formula, symmetry, system, functional, result
monoclinic Sn3GeSi2N8, #6, "ε_biax = +3% in the (001) plane, all other strains zero", PBEsol, mean distance to the closest neighbouring atom 1.856 Å; d_min(Sn–first shell) 2.002 Å; maximum first-shell bond length around tin 2.099 Å
WMoS2Se2, P3m1, "+2% uniaxial strain along [11-20], other dimensions held", PBE+D3(BJ), mean distance to the closest neighbouring atom 2.457 Å; d_min(Mo–first shell) 2.404 Å; maximum first-shell bond length around molybdenum 2.534 Å
CrB, Cmcm, "+2% uniaxial strain along [010], other dimensions held", r2SCAN, mean distance to the closest neighbouring atom 1.964 Å; d_min(B–first shell) 1.777 Å; maximum first-shell bond length around boron 1.777 Å
orthorhombic V8N5, #65, cell parameters taken from Nb8N5, PBE, mean distance to the closest neighbouring atom 2.100 Å; average first-shell bond length around the V site 2.162 Å
orthorhombic Ni2GeSi, #26, "ε_biax = +3% in the (010) plane, all other strains zero", PBEsol, mean distance to the closest neighbouring atom 2.324 Å; d_min(Ge–first shell) 2.350 Å; maximum first-shell bond length around germanium 2.477 Å
monoclinic CoAl, #8, "ε_biax = +2% in the (010) plane, all other strains zero", PBEsol, mean distance to the closest neighbouring atom 2.459 Å; d_min(Co–first shell) 2.439 Å; maximum first-shell bond length around cobalt 2.926 Å
tetragonal IrCu, #123, cell parameters taken from NiCu, PBEsol, mean distance to the closest neighbouring atom 2.466 Å; average Ir-site bond length (12 nearest neighbors) 2.481 Å
monoclinic YScSi2O7, #5, "ε_biax = +1.5% in the (001) plane, all other strains zero", PBE, mean distance to the closest neighbouring atom 1.753 Å; d_min(Sc–first shell) 2.156 Å; maximum first-shell bond length around scandium 2.178 Å
monoclinic Al2NAs, #6, cell parameters taken from Ga2NAs, PBEsol, mean distance to the closest neighbouring atom 2.059 Å; average first-shell bond length around the Al site 2.051 Å
hexagonal Ti3Co3Ge2Si, #174, +1.5% shear deformation between [11-20] and [1-100], PBEsol, mean distance to the closest neighbouring atom 2.395 Å; d_min(Co–first shell) 2.282 Å; maximum first-shell bond length around cobalt 2.701 Å
GaAlO3, Cm, "-2.25% biaxial strain in the (100) plane, other dimensions held", PBEsol, mean distance to the closest neighbouring atom 1.805 Å; d_min(Ga–first shell) 1.804 Å; maximum first-shell bond length around gallium 2.032 Å
CuSnO2, P4/nmm, on the lattice of CdSnO2, rev-vdW-DF2, mean distance to the closest neighbouring atom 2.105 Å; average Cu-site bond length (4 nearest neighbors) 2.048 Å
monoclinic Ta3Nb2Ru5, #10, +2.25% shear deformation between [001] and [010], PBE, mean distance to the closest neighbouring atom 2.642 Å; d_min(Nb–first shell) 2.662 Å; maximum first-shell bond length around niobium 3.081 Å
WC, P63mc, on the lattice of WN, PBEsol, mean distance to the closest neighbouring atom 1.998 Å; average C-site bond length (4 nearest neighbors) 2.045 Å
rhombohedral BiScO3, #160, cell parameters taken from BiFeO3, PBEsol, mean distance to the closest neighbouring atom 1.963 Å; average Sc-site bond length (6 nearest neighbors) 1.964 Å
monoclinic FeNi3B4, #8, +1.5% shear deformation between [010] and [001], PBEsol, mean distance to the closest neighbouring atom 1.930 Å; d_min(Fe–first shell) 2.048 Å; maximum first-shell bond length around iron 2.146 Å
rhombohedral Cu2F3, #167, cell parameters taken from Ag2F3, PBEsol, mean distance to the closest neighbouring atom 2.191 Å; average Cu-site bond length (6 nearest neighbors) 2.287 Å
trigonal CdHgSTe, #156, "+2.4% strain along [0001], no Poisson relaxation", PBEsol, mean distance to the closest neighbouring atom 2.634 Å; d_min(Te–first shell) 2.784 Å; maximum first-shell bond length around tellurium 2.854 Å
spinel Mg2SiO4, -, +1.8% shear deformation between [001] and [110], PBE, mean distance to the closest neighbouring atom 1.795 Å; d_min(Si–first shell) 1.679 Å; maximum first-shell bond length around silicon 1.682 Å
monoclinic B2NAs, #6, +3% shear deformation between [001] and [010], r2SCAN, mean distance to the closest neighbouring atom 1.682 Å; d_min(As–first shell) 1.928 Å; maximum first-shell bond length around arsenic 2.287 Å
SnHfS2Se2, -, 2D form, PBE, mean distance to the closest neighbouring atom 2.590 Å; thickness between the outermost atoms 3.086 Å; unit-cell parameter a 3.721 Å; length of lattice vector b 6.606 Å; average Hf-site bond length (6 nearest neighbors) 2.641 Å
monoclinic YSc6AlN8, #12, "+1.6% strain along [001], no Poisson relaxation", PBE, mean distance to the closest neighbouring atom 2.207 Å; d_min(Sc–first shell) 2.202 Å; maximum first-shell bond length around scandium 2.357 Å
Rb2PtF6, P-3m1, +0.75% shear strain between [11-20] and [1-100], PBE, mean distance to the closest neighbouring atom 2.211 Å; d_min(Rb–first shell) 3.056 Å; maximum first-shell bond length around rubidium 3.122 Å
4H-SiC, P63mc, "-2.4% biaxial strain in the (0001) plane, other dimensions held", PBE, mean distance to the closest neighbouring atom 1.859 Å; d_min(Si–first shell) 1.858 Å; maximum first-shell bond length around silicon 1.890 Å
rhombohedral InGa2AlO6, #146, "+3% strain along [0001], no Poisson relaxation", PBEsol, mean distance to the closest neighbouring atom 1.945 Å; d_min(Ga–first shell) 1.955 Å; maximum first-shell bond length around gallium 2.145 Å
orthorhombic PbGe9, #44, "-4.5% strain along [100], no Poisson relaxation", PBE, mean distance to the closest neighbouring atom 2.489 Å; d_min(Pb–first shell) 2.674 Å; maximum first-shell bond length around lead 2.712 Å
GeBiSbTe4, -, "sheet, -2% biaxial strain in its plane", PBE, mean distance to the closest neighbouring atom 2.989 Å; thickness between the outermost atoms 11.46 Å; d_min(Bi–first shell) 3.043 Å; maximum first-shell bond length around bismuth 3.261 Å
zinc blende AlP, #216, "ε_biax = -3% in the (110) plane, all other strains zero", PBE, mean distance to the closest neighbouring atom 2.329 Å; d_min(Al–first shell) 2.329 Å; maximum first-shell bond length around aluminum 2.344 Å
rhombohedral CdZn3S3Se, #160, "ε_biax = +3% in the (0001) plane, all other strains zero", PBEsol, mean distance to the closest neighbouring atom 2.415 Å; d_min(Cd–first shell) 2.557 Å; maximum first-shell bond length around cadmium 2.604 Å
MoReS4, -, "sheet, +3% biaxial strain in its plane", LDA, mean distance to the closest neighbouring atom 2.369 Å; thickness between the outermost atoms 3.157 Å; d_min(Re–first shell) 2.353 Å; maximum first-shell bond length around rhenium 2.387 Å
Zr4AlGe, P-6m2, on the lattice of Zr4AlPb, PBEsol, mean distance to the closest neighbouring atom 2.898 Å; average Ge-site bond length (11 nearest neighbors) 3.082 Å
Ta6ZrSiC4, P-6m2, on the lattice of Ta6AlSiC4, PBE, mean distance to the closest neighbouring atom 2.290 Å; average Zr-site bond length (12 nearest neighbors) 3.092 Å